Simulation summary

With CCSD(T)//ωB97X-D3(BJ), we obtain for dissociative electron attachment to gas-phase WCl4(NH2) forming NH2⁻ and WCl4 (remark: not checked against measurements) a thermochemical threshold energy at 0 K of 2.43 eV.

Calculations on the gas-phase dissociative ionization e⁻ + Rh(NMe2)2 → Rh(NMe2) + NMe2⁺ (rearranged) + 2 e⁻ with B2GP-PLYP-D3(BJ)//ωB97X-D3(BJ) (remark: not checked against measurements) yield a thermochemical threshold energy at 0 K of 8.62 eV.

With r²SCAN-D4//ωB97X-D3(BJ), we obtain for the gas-phase dissociative electron attachment e⁻ + SbMe2(NEtMe) → SbMe2 + NEtMe⁻ (remark: not checked against measurements) a thermochemical threshold energy at 0 K of 1.45 eV.

Calculations on the gas-phase channel e⁻ + NbCl5·C4H8O → NbCl4·C4H8O + Cl⁺ + 2 e⁻ (thf: tetrahydrofuran) with B2GP-PLYP-D3(BJ)//ωB97X-D3(BJ) (remark: not checked against measurements) yield a thermochemical threshold energy at 0 K of 15.91 eV.